Calculated properties

a shorted capacitor of polar (Pca21) HfO2 (001) between Mo(110) electrodes, 8 cation planes thick, bcc Mo strained to fit the film, abrupt single-domain model, polarization counted from cubic fluorite, with 1/2 O added and 1/2 H added for each outermost cation at its top interface, polarized away from the top interface
functional: PBEsol on r²SCAN+rVV10 geometries
remark: the same calculation in HSE06 missed its lab check
Schottky barrier for electrons ΦBn (P away from the contact): 1.63 eV
electron Schottky barrier height with polarization pointing toward the interface: 2.07 eV
hole SBH at the interface on the tail side of the polarization vector: 2.76 eV
Φp (P pointing toward the interface): 2.33 eV

amorphous indium gallium zinc oxide with an atomic ratio of In:Ga:Zn = 3:2:1, Zn atom (bonded to 4 O; to 5 O without the defect; 2.47 Å from the defect) at an O vacancy (charge +2; the missing O was bonded to 1 Ga and 3 Zn; nearest metals Zn at 2.4 Å, Zn at 2.5 Å, Zn at 2.6 Å, Ga at 2.7 Å and In at 3.1 Å)
functional: r2SCAN meta-GGA
remark: not checked against measurements; a learned potential made the glass; without the cell's charged background, about 0.2 eV higher per unit of positive charge; with the core hole its sign may differ
initial-state Zn 1s core-level binding energy shift relative to the Zn average in the defect-free film: -0.01 eV
change in the atom's initial-state Zn 1s binding energy on introducing the defect: 0.30 eV

surface-hydroxylated (0001) α-Al2O3 (areal density of bridging OH = 15.3 nm⁻²), Zr atom (in C7H11NZr; bonded to N and 5 C, and to 3 O of the surface) of the adsorbed product of the step O-H* + O-Zr(C5H5)(NMe2)2* → (O)2Zr(C5H5)(NMe2)* + HNMe2 (earlier: ZrCp(NMe2)3 binds at O-H and loses NMe2 as HNMe2), 0.73 nm⁻² coverage
functional: HSE06 ΔSCF on r²SCAN+rVV10 geometries
remark: its lab check passed, but had no case like this; its calibration, in a metal, may not carry over; the product may have lower forms; less sure for a transition metal in a compound
binding energy Eb of the zirconium 3d5/2 level with respect to the vacuum level of the surface without adsorbates (calibrated to one measured line): 185.48 eV

MoN (Pnma), Ir in an interstitial position
functional: optB86b-vdW on r²SCAN geometries
remark: not checked against measurements; the perfect host can distort, which makes this less sure
E_sol(Ir) vs. bulk Ir: 8.09 eV

V_Si near the interface of SiO2 on a strain-relaxed Si0.25Ge0.75(001) substrate, 1.0 Å into the Si0.25Ge0.75 from interface 1, at a site bonded to 1 Ge + 1 O + 2 Si
functional: HSE06 hybrid DFT
remark: one site in one model; one charge is only metastable; includes a wider rearrangement of the stack; its rebonding leaves an atom further out short of a bond; this method missed its lab check; includes rebonding
vertical transition level relative to the valence band maximum of Si0.25Ge0.75, q = +2 → +1: -0.40 eV
reorganization energy in the final charge state, q = +2 → +1: 0.35 eV
mass-weighted atomic displacement on charge capture or emission, ΔQ (+2/+1): 19.1 amu^½ Å

amorphous indium gallium zinc oxide with an atomic ratio of In:Ga:Zn = 1:2:1, O atom (bonded to 3 In at 2.07 to 2.12 Å), quenched, defect-free, sample ID 6
functional: r2SCAN meta-GGA
remark: such values missed their lab check; a learned potential made the glass
oxygen-17 quadrupolar coupling C_Q: 4.87 MHz
electric field gradient asymmetry parameter: 0.71

Si(001)-(2×1) with SB steps having rebonded edges and H passivation away from the reaction site, reaction SiH3CH3(g) → SiH3* + CH3* (dissociative adsorption) at the two atoms of the upper terrace's last dimer (bare Si and bare Si), 4.73 nm² surface cell
functional: transition-state theory on rev-vdW-DF2//r²SCAN+rVV10
remark: r2SCAN+rVV10 missed its lab check on barriers; a bare dimer is flat rather than buckled in some state
log10 of the number of barrier crossings per second per free site from the gas at 1 Torr, 400 °C: -5.0
log10 of the number of barrier crossings per second per free site from the gas at 1 Torr, 600 °C: -3.4
log10 of the number of barrier crossings per second per free site from the gas at 1 Torr, 800 °C: -2.4
log10 of the number of barrier crossings per second per free site from the gas at 1 Torr, 1000 °C: -1.7
log10 of the surface reaction rate constant in s⁻¹, starting from the adsorbed state, at 400 °C: 3.6
log10 of the surface reaction rate constant in s⁻¹, starting from the adsorbed state, at 600 °C: 5.5

Ru(0001) (clean surface), ordered monolayer of the thiol C6H5F9S (R-SH → RS* + ½ H2, R = 1H,1H,2H,2H-perfluorohexyl), areal density 3.17 nm⁻², 2-molecule supercell
functional: optB88-vdW on rev-vdW-DF2 geometries
remark: not checked against measurements; noisy by about 0.05 eV
substrate workfunction (WF) before SAM deposition: 5.32 eV

bilayer of α-In2Se3-type In2Te3 (fourfold side down) in AbBcA BcCaB stacking, sites labeled bottom to top, uppercase for anions and lowercase for cations
functional: DFT-LDA
remark: not checked against measurements; rough, as the gap is nearly or fully closed; a layer's own planes slip at some shifts, so it may keep its form only by symmetry
E_VBM − E_vac (top side): -5.619 eV
E_CBM w.r.t. the vacuum above the top surface: -5.558 eV

InP, substitutional Pt on the In site, charge +1, spin 1, about Cs symmetry, nucleus: In with 4 P at 2.55 to 2.59 Å, 4.18 Å from the atom with the most spin, mean of 2 alike
functional: DD-PBE0 on HSE06 geometries
remark: the ground state is unsure; the isotropic part lacks core polarization
¹¹⁵In isotropic hyperfine constant: 22.3 MHz
¹¹⁵In dipolar hyperfine coupling T (A∥ = A_iso + 2T): 5.85 MHz

NbSi2 (P6222), rhodium impurity atoms dissolved, element-rich limits at μi = μi(pure element) or where a vacancy formation energy reaches zero, other compounds neglected
functional: optB86b-vdW on r²SCAN geometries
remark: the same calculation in r2SCAN missed its lab check
activation energy for Si-vacancy-mediated diffusion at equilibrium under Nb-rich conditions, referenced to the most stable site: 2.08 eV
Si-rich equilibrium activation enthalpy of diffusion via V_Si, with its most stable site as the zero of energy: 4.60 eV

gaseous SnEt, name: ethyltin
functional: binary-encounter-Bethe (BEB) theory on G0W0 levels//ωB97X-D3(BJ)
remark: not checked against measurements
electron-impact TICS at 8 eV: 0.449 Å²
electron-impact TICS at 10 eV: 1.38 Å²
electron-impact TICS at 12 eV: 2.31 Å²
electron-impact TICS at 15 eV: 3.85 Å²
electron-impact TICS at 20 eV: 6.53 Å²
electron-impact TICS at 30 eV: 9.68 Å²

HfF4 in the amorphous phase, reaction Hf(OCH3)3* + F* → Hf vacancy + HfF(OCH3)3(g) at a top Hf atom (originally bonded to 6 F), 1.39 nm² surface cell
functional: ωB97M-V//r²SCAN+rVV10
remark: not checked against measurements; one site of one small amorphous model
etch product desorption energy: 3.95 eV

a-Ga-Zn-O (cation ratio Ga:Zn = 2:1), Zn atom (bonded to 4 O; 3.64 Å from the defect) at an O vacancy holding two H (charge +2; as one H on metal and a hydroxyl; the missing O was bonded to 2 Ga and 1 Zn; nearest metals Ga at 1.7 Å, Zn at 2.0 Å, Ga at 2.5 Å, Zn at 2.9 Å and Ga at 3.1 Å)
functional: r2SCAN meta-GGA
remark: not checked against measurements; a learned potential made the glass; includes a lasting rearrangement of the glass; without the cell's charged background, about 0.2 eV higher per unit of positive charge; with the core hole its sign may differ
initial-state Zn 1s core-level binding energy shift relative to the Zn average in the defect-free film: -0.01 eV
change in the atom's initial-state Zn 1s binding energy on introducing the defect: -0.04 eV

the aqueous cleavage of the Hf-O bond of Hf(OH)3-OTi(OH)3 (a cluster model of doped or mixed HfO2) by HF with H3O⁺, 3 further explicit waters, etchant at 1 mol/L, its parts already together, a path on which the metal first binds the new group
functional: PBE0-D3(BJ)/SMD//B3LYP-D4
remark: this method missed its lab check; the metal has fewer neighbors than in many solids, so may react far more easily than its film; the metal may hold too few waters; ωB97M-V's barriers on metals are below measured ones; forms with a further bridge, which can be much lower, were left out
activation free energy at 25 °C (largest rise from the reactants or any earlier minimum): 69.2 kJ/mol
log10 of the pseudo-first-order Eyring rate constant per bond in s⁻¹ at 25 °C and 1 mol/L preassociated etchant: 0.7

gas-phase oxidative addition TaHCp2 + GeH4 → TaH2(GeH3)Cp2
functional: ωB97X-D3(BJ)
triplet-path TS entropy, step 1 of 2, at 298 K and 1 bar with respect to infinitely separated reactants: -134.5 J/(mol K)
zero-point contribution to the transition-state enthalpy relative to the separated reactants, triplet path, step 1 of 2: 2.0 kJ/mol

Nb solute at the Σ5(210)[001] STGB in fcc Ir, area per solute atom of 0.83 nm²
functional: r2SCAN meta-GGA
remark: not checked against measurements; the fracture surfaces are metastable
solute segregation energy at the as-cleaved fracture surface, no redistribution to more stable sites, relative to a substitutional site in bulk Ir (negative means attraction to the surface): 0.00 eV

α-quartz GeO2, substitutional P on the Ge site, charge +1, C2 symmetry, local vibrational mode: the 9th highest of 9, in a phonon gap
functional: r2SCAN meta-GGA
remark: its lab check passed, but had no case like this
harmonic wavenumber ν̃: 370 cm⁻¹

bare (001) surface of monoclinic HfO2, O atom (bonded to H and O; donating an H bond to O) of intact adsorbed H2O2, 0.95 nm⁻² coverage
functional: r²SCAN ΔSCF on r²SCAN+rVV10 geometries
remark: not checked against measurements; the surface is metastable, as it has a lower form; at best metastable, as a reacted form is lower; a bond of the surface opens; less sure, as electrons probably drifted into a level that the hole pulls down
ΔEB(O 1s) relative to gas-phase H2O2 (O bonded to H and O): -1.68 eV
final-state (screening) part of the O 1s shift relative to O bonded to H and O in gaseous H2O2: -2.56 eV

a-Ga-Zn-O (cation ratio Ga:Zn = 1:5), Zn atom (bonded to 4 O; 3.40 Å from the defect) at an O vacancy (charge 0; the missing O was bonded to 2 Ga and 1 Zn; nearest metals Ga at 1.6 Å, Ga at 1.8 Å, Zn at 2.5 Å, Zn at 3.0 Å and Zn at 3.4 Å)
functional: r2SCAN meta-GGA
remark: not checked against measurements; a learned potential made the glass; with the core hole its sign may differ
initial-state Zn 1s core-level binding energy shift relative to the Zn average in the defect-free film: 0.08 eV
change in the atom's initial-state Zn 1s binding energy on introducing the defect: -0.06 eV

reaction Pt(MeCp)(CH3)3* → Pt(MeCp)(CH3)2* + CH3* on Pt(111)
functional: harmonic transition-state theory on RPBE//rev-vdW-DF2
remark: only an estimate, as no saddle converged; the reactant is unbound in this method, so this means little
log10 of the forward rate constant in s⁻¹ at 200 °C: 8.4
log10 of the forward rate constant in s⁻¹ at 300 °C: 9.1
log10 of the forward rate constant in s⁻¹ at 400 °C: 9.5

CH2 on Br-precovered Mo(110) (6.2 Br/nm²), surface cell area 1.12 nm²
functional: optB88-vdW//rev-vdW-DF2
remark: the same calculation in rev-vdW-DF2 missed its lab check on clean surfaces
reaction energy of formation from gaseous CH4 and gaseous H2: 0.41 eV
weakening of adsorption relative to the clean surface (positive if weaker): 0.10 eV

fluorinated anatase TiO2(101) with an F coverage of 10.3 nm⁻², reaction Ti(Me2amd)2* + F* + H(Me2amd)(g) → Ti(Me2amd)3* + HF(g) (Me2amd = N,N'-dimethylacetamidinate) at a top Ti atom (originally bonded to 4 O and 2 F), 1.16 nm² surface cell
functional: rev-vdW-DF2//r²SCAN+rVV10
remark: not checked against measurements; a state may be metastable; crowded by its periodic images
energy of reaction for ligand uptake: 1.25 eV

C-type O3Sc2, substitutional N on the O site, charge +4, C1 symmetry, local vibrational mode: the 2nd highest of 2, an asymmetric O-N-O stretch
functional: r2SCAN meta-GGA
remark: its lab check passed, but had no case like this
harmonic wavenumber ν̃: 947 cm⁻¹
harmonic LVM frequency (defect nitrogen as ¹⁵N instead of ¹⁴N): 928 cm⁻¹